Computed values

## amorphous InGaZnO4 with a low mass density of 4.75 g cm⁻³, Ga atom (bonded to 4 O; 3.05 Å from the defect) at interstitial H (charge -1; as a hydroxyl; nearest metals Ga at 2.3 Å, In at 2.6 Å, Zn at 3.0 Å, Ga at 3.1 Å and In at 3.1 Å)
DFT-r2SCAN results
remark: such values missed their lab check; a learned potential made the glass; metals trap two of the electrons, and in HSE06 such forms are almost never as stable as charge +1
nuclear quadrupole coupling constant C_Q of ⁷¹Ga: -13.8 MHz
η (EFG): 0.66